formula & system & functional & remark & result \\
\hline
bare CoO(100) & reaction CoCl2* + pyridine(g) → CoCl2(py)* (py = pyridine) at a top Co atom (originally bonded to 5 O), 1.42 nm² cell & HSE06-D3(BJ)//r2SCAN+rVV10 & not checked against measurements & reaction energy for uptake of the ligand -1.11 eV \\
hydroxylated α-Al$_{2}$O$_{3}$(0001) with a bridging OH density of 15.3 nm⁻² & band of the rock of CH3 bonded to Si (mixed with the bend of OH bonded to two Al; the highest in wavenumber of 3 such; 3 modes per cell) at the reacting site before the step O-SiMe3* + AlMe3 → O-AlMe2* + SiMe4 (earlier: SiMe3(NMe2) binds at O-H and loses NMe2 as HNMe2), 1.4 nm² cell & r2SCAN+rVV10 & such values missed their lab check in r2SCAN+rVV10 & mean harmonic wavenumber weighted by IR intensity 841 cm⁻¹; harmonic wavenumber ν̃ of the deuterated analogue (D instead of H) 711 cm⁻¹ \\
amorphous multicomponent oxide with In, Ga and Zn cations in a mole ratio of 2:3:1 & In atom (with a share of the trapped electrons; neighbours O at 2.19, 2.19, 2.32 and 2.42 Å; nearest metal Ga at 2.59 Å; 1.88 Å from the defect) at an O vacancy (charge 0; the missing O was bonded to 2 In, 1 Ga and 1 Zn; nearest metals In at 1.9 Å, Ga at 2.2 Å, Zn at 2.4 Å, In at 2.8 Å and Ga at 3.5 Å) & r2SCAN meta-GGA & a learned potential made the glass & sphere-projected s population difference for the same atom (defective minus defect-free) 0.16 \\
otherwise clean Ge$_{0.875}$Sn$_{0.125}$(001)-2×1 with its in-plane lattice constant fixed to that of Ge (strain −1.9%) & reaction Cl* + H* → HCl(g) (recombinative desorption) at neighbouring atoms of two dimers in one row (Ge-Cl and Ge-H), 2.56 nm² cell & r2SCAN+rVV10 & a state with two lone dangling bonds may have a lower, spin-polarized form; one random arrangement of the alloy & ΔZPE of reaction (to separated products) -0.05 eV \\